At the HSE06 ΔSCF on r2SCAN+rVV10 geometries level, a C atom (in C2H5; bonded to 2 H and C, and to Si of the surface) of reacted AlEt3 (split into C4H10AlF (with F from the slab, on F) and C2H5 (on Si)) on (0001) face of beta-Si₃N₄ with surface densities of 6.0 nm⁻² F and 6.0 nm⁻² NH (surface concentration Γ = 0.67 nm⁻²) (remark: its lab check passed, but had no case like this; other products may be lower) shows a C 1s binding energy (referenced to the vacuum level of the adsorbate-free surface, calibrated to one measured line) of 289.42 eV.

At the PBEsol ΔSCF on r2SCAN+rVV10 geometries level, a C atom (bonded to 3 H and C; one of 2 alike) of intact adsorbed Ru(EtCp)2 on bare (001) surface of monoclinic HfO₂ (surface concentration Γ = 0.95 nm⁻²) (remark: its lab check passed, but had no case like this; the surface is metastable, as it has a lower form; partly dissociated, with a bond stretched by over 18%; a bond of the surface opens) shows a C 1s binding energy (referenced to the vacuum level of the adsorbate-free surface, calibrated to one measured line) of 290.21 eV.

According to PBEsol ΔSCF on r2SCAN+rVV10 geometries, a C atom (bonded to 3 H and C; C-C 1.53 Å; one of 3 alike) of intact adsorbed Hf(NEtMe)4 on Mo(110), with half a layer of O in threefold hollows (2×1) (coverage 0.55 per nm²) (remark: its lab check passed, but had no case like this; at best metastable, as a reacted form is lower) has a BE(C 1s) relative to the Fermi edge with single-line experimental calibration of 284.59 eV.

At the r2SCAN ΔSCF on r2SCAN+rVV10 geometries level, a C atom (in C5H5MgO3; bonded to H, O and 2 C; one of 2 alike) of the adsorbed product of the step O-Mg(C5H5)* + O3 → O-Mg(C5H5O3)* (earlier: MgCp2 binds at O-H and loses Cp as CpH) on α-cristobalite SiO2(101) with 4.9 single silanols per nm² (coverage 0.61 per nm²) (remark: its lab check passed, but had no case like this; the product may have lower forms) shows a C 1s binding energy (referenced to the vacuum level of the adsorbate-free surface, calibrated to one measured line) of 291.34 eV.

According to r2SCAN ΔSCF on r2SCAN+rVV10 geometries, a C atom (bonded to 3 H and C; one of 2 alike) of intact adsorbed ZnEt2 on OH-terminated m-ZrO₂(1̄11) (4.5 bridging OH nm⁻²) (surface concentration Γ = 0.75 nm⁻²) (remark: its lab check passed, but had no case like this; a bond of the surface opens) has a C 1s binding energy (referenced to the vacuum level of the adsorbate-free surface, calibrated to one measured line) of 288.96 eV.

At the PBEsol ΔSCF on r2SCAN+rVV10 geometries level, a C atom (in C4H12NSi; bonded to 2 H, N and C; one of 2 alike) of the adsorbed product of the step Si-H* + SiH2(NEt2)2 → Si-SiH2(NEt2)* + HNEt2 on H-terminated Si₀.₅Ge₀.₅(100)-(2×1) (one H per dimer atom) (surface concentration Γ = 0.82 nm⁻²) (remark: its lab check passed, but had no case like this; one random arrangement of the alloy; the product may have lower forms) shows a C 1s binding energy (referenced to the vacuum level of the adsorbate-free surface, calibrated to one measured line) of 290.49 eV.

According to HSE06 ΔSCF on r2SCAN+rVV10 geometries, a C atom (in C5H5; bonded to H and 2 C, and to Si of the surface) of the adsorbed product of the step Si-H* + CoCp2 → Si-C5H5* + CoH(C5H5) on dimerized Si(100) (2×1) with a monolayer of H, one on each dimer atom (surface concentration Γ = 0.85 nm⁻²) (remark: the product may have lower forms) has a C 1s binding energy (referenced to the vacuum level of the adsorbate-free surface, calibrated to one measured line) of 289.08 eV.

At the PBEsol ΔSCF on r2SCAN+rVV10 geometries level, a C atom (in C2H3O2; bonded to 3 H and C) of the adsorbed product of the step OH* + AcOH → OAc* + H2O on (0001) face of hexagonal-phase La₂O₃ after hydroxylation, with OH at an areal density of 10.0 nm⁻² (surface concentration Γ = 0.83 nm⁻²) (remark: its lab check passed, but had no case like this; one of several forms of this termination; the surface is metastable, as it has a lower form; the product may have lower forms; a little less sure, as it converged slowly) shows a C 1s binding energy (referenced to the vacuum level of the adsorbate-free surface, calibrated to one measured line) of 289.68 eV.

According to HSE06 ΔSCF on r2SCAN+rVV10 geometries, a C atom (in C5H7O2; bonded to H and 2 C) of reacted acetylacetone (enol) (split into C5H7O2 (on Al) and H (on O)) on hydroxylated α-Al₂O₃(11̄02) surface with 4.1 terminal and 4.1 bridging OH groups per nm² (surface concentration Γ = 0.82 nm⁻²) (remark: other products may be lower) has a C 1s binding energy (referenced to the vacuum level of the adsorbate-free surface, calibrated to one measured line) of 289.60 eV.

According to r2SCAN ΔSCF on r2SCAN+rVV10 geometries, a surface C atom (bonded to 3 Si, and to C of the adsorbate; level with the adsorbate-free surface's top heavy atom) beside reacted acetylacetone (enol) (split into C5H7O2 (on C and Si) and H (on C)) on clean (112̄0) surface of the 4H polytype of SiC (surface concentration Γ = 0.93 nm⁻²) (remark: other products may be lower) has a C 1s binding energy (referenced to the vacuum level of the adsorbate-free surface, calibrated to one measured line) of 288.45 eV, a XPS chemical shift of C 1s from the substrate component of 0.64 eV, an initial-state contribution to the substrate-referenced carbon 1s binding-energy shift of 0.39 eV and a final-state contribution to the C 1s core-level shift relative to the substrate peak of 0.25 eV.

At the r2SCAN ΔSCF on r2SCAN+rVV10 geometries level, a C atom (bonded to 3 H and N; one of 2 alike) of intact adsorbed SiMe3(NMe2) on hydroxylated w-ZnO(0001) with a bridging OH coverage of 5.6 nm⁻² (surface concentration Γ = 0.92 nm⁻²) (remark: its lab check passed, but had no case like this; the slab has an unscreened polarization field; the slab's own field lowers the top's lines by roughly 0.2 eV against the substrate's; a bond of the surface opens) shows a C 1s binding energy (referenced to the vacuum level of the adsorbate-free surface, calibrated to one measured line) of 289.32 eV.

At the PBEsol ΔSCF on r2SCAN+rVV10 geometries level, a C atom (in C6H16NSi; bonded to 3 H and C; one of 4 alike) of reacted SiH3(NiPr2) (split into C6H16NSi (on Cu and O) and H (on Cu)) on clean Cu₂O(111) surface (surface concentration Γ = 0.81 nm⁻²) (remark: its lab check passed, but had no case like this; another termination may be more stable; the surface is metastable, as it has a lower form; includes a rearrangement of the slab; other products may be lower) shows a C 1s binding energy (referenced to the vacuum level of the adsorbate-free surface, calibrated to one measured line) of 290.03 eV.

According to HSE06 ΔSCF on r2SCAN+rVV10 geometries, a C atom (bonded to 2 H, C and S) of intact adsorbed EtSH on bare β-Ga₂O₃ (010) surface (surface concentration Γ = 0.73 nm⁻²) (remark: its lab check passed, but had no case like this; the surface is metastable, as it has a lower form; at best metastable, as a reacted form is lower) has a C 1s binding energy (referenced to the vacuum level of the adsorbate-free surface, calibrated to one measured line) of 291.79 eV.

According to PBEsol ΔSCF on r2SCAN+rVV10 geometries, a C atom (in C2H5Al; bonded to 2 H and Al, and to 2 Ta of the surface) of reacted AlMe2Cl (split into C2H5Al (on Ta), H (on Ta) and Cl (on Ta)) on clean Ta(110) (surface concentration Γ = 0.81 nm⁻²) (remark: its lab check passed, but had no case like this; other products may be lower) has a BE(C 1s) relative to the Fermi edge with single-line experimental calibration of 283.38 eV.

According to r2SCAN ΔSCF on r2SCAN+rVV10 geometries, a C atom (in C2H6Al; bonded to 3 H and Al; C-Al 2.02 Å) of the adsorbed product of the step AlHMe2 → AlMe2* + H* on clean Co(0001) (surface concentration Γ = 1.19 nm⁻²) (remark: its lab check passed, but had no case like this; the product may have lower forms) has a BE(C 1s) relative to the Fermi edge with single-line experimental calibration of 283.04 eV.

At the r2SCAN ΔSCF on r2SCAN+rVV10 geometries level, a C atom (in C8H25N4Ti; bonded to 3 H and N; one of 8 alike) of reacted Ti(NMe2)4 (turned into C8H25N4Ti (with H from the slab, on O)) on hydroxylated anatase TiO2(001), with 4.7 terminal OH per nm² (coverage 0.78 per nm²) (remark: its lab check passed, but had no case like this; the real surface's full reconstruction is left out; other products may be lower) shows a C 1s binding energy (referenced to the vacuum level of the adsorbate-free surface, calibrated to one measured line) of 291.27 eV.

According to RPBE ΔSCF on r2SCAN+rVV10 geometries, a C atom (in CO; bonded to O, and to 3 Cu of the surface) of the adsorbed product of the step W(CO)6 → W(CO)5* + CO* on clean Cu(111) (surface concentration Γ = 1.14 nm⁻²) (remark: its lab check passed, but had no case like this; the product may have lower forms) has a BE(C 1s) relative to the Fermi edge with single-line experimental calibration of 285.51 eV.

According to r2SCAN ΔSCF on r2SCAN+rVV10 geometries, a C atom (bonded to 3 H and C) of intact adsorbed butanal on clean W(110) (surface concentration Γ = 0.88 nm⁻²) (remark: its lab check passed, but had no case like this; the hole is probably overscreened in this small cell) has a BE(C 1s) relative to the Fermi edge with single-line experimental calibration of 285.05 eV.

At the PBEsol ΔSCF on r2SCAN+rVV10 geometries level, a C atom (in C8H13Pt; bonded to 3 C, and to N of the surface) of reacted Pt(MeCp)Me3 (split into C8H13Pt (on Ga and N) and CH3 (on Ga)) on clean GaN(101̄0) surface (surface concentration Γ = 1.01 nm⁻²) (remark: its lab check passed, but had no case like this; other products may be lower) shows a C 1s binding energy (referenced to the vacuum level of the adsorbate-free surface, calibrated to one measured line) of 291.63 eV.

According to PBEsol ΔSCF on r2SCAN+rVV10 geometries, a C atom (in C9H9O3Ru; bonded to 3 H and C) of the adsorbed product of the step Ru(dmbd)(CO)3 → C9H9O3Ru* + H* (Ru(dmbd)(CO)3 dissociates at a C-H bond of one of the diene's methyls; dmbd = 2,3-dimethylbutadiene) on Pt(111), with a quarter layer of O in fcc hollows (2×2) (coverage 0.94 per nm²) (remark: its lab check passed, but had no case like this; the program warned about the relaxation's electronic state; the product may have lower forms) has a BE(C 1s) relative to the Fermi edge with single-line experimental calibration of 284.20 eV.

According to r2SCAN ΔSCF on r2SCAN+rVV10 geometries, a C atom (in C3H8N; bonded to 2 H, N and C) of reacted Ti(NEtMe)4 (split into C9H24N3Ti (on Si and Ti) and C3H8N (on Ti)) on bare, unpassivated (001) surface of the C54 polymorph of TiSi₂ (surface concentration Γ = 0.64 nm⁻²) (remark: its lab check passed, but had no case like this; the thin slab distorts; the surface is metastable, as it has a lower form; other products may be lower) has a BE(C 1s) relative to the Fermi edge with single-line experimental calibration of 285.50 eV.

According to r2SCAN ΔSCF on r2SCAN+rVV10 geometries, a C atom (bonded to 3 H and Al) of intact adsorbed AlMeCl2 on bare Ru(0001) (coverage 0.99 per nm²) (remark: its lab check passed, but had no case like this; at best metastable, as a reacted form is lower) has a BE(C 1s) relative to the Fermi edge with single-line experimental calibration of 282.85 eV.

At the RPBE ΔSCF on r2SCAN+rVV10 geometries level, a C atom (in C4H9S; bonded to 2 H and 2 C; one of 2 alike) of reacted BuSH (split into C4H9S (on Si) and H (on Si)) on bare NiSi(010), in the setting Pnma, whose b is the shortest axis (coverage 0.89 per nm²) (remark: its lab check passed, but had no case like this; the thin slab distorts; the surface is metastable, as it has a lower form; other products may be lower; the hole is probably overscreened in this small cell) shows a BE(C 1s) relative to the Fermi edge with single-line experimental calibration of 285.04 eV.

At the r2SCAN ΔSCF on r2SCAN+rVV10 geometries level, a C atom (bonded to 3 H and C; one of 4 alike) of intact adsorbed SiH2(NEt2)2 on clean Ir(111) (surface concentration Γ = 0.63 nm⁻²) (remark: its lab check passed, but had no case like this; at best metastable, as a reacted form is lower) shows a BE(C 1s) relative to the Fermi edge with single-line experimental calibration of 284.13 eV.

At the PBEsol ΔSCF on r2SCAN+rVV10 geometries level, a C atom (in CH3; bonded to 3 H, and to Al of the surface) of reacted AlMe2(OiPr) (split into C4H10AlO (on Al and N) and CH3 (on Al)) on clean AlN(101̄0) surface (surface concentration Γ = 0.59 nm⁻²) (remark: its lab check passed, but had no case like this; other products may be lower) shows a C 1s binding energy (referenced to the vacuum level of the adsorbate-free surface, calibrated to one measured line) of 287.83 eV.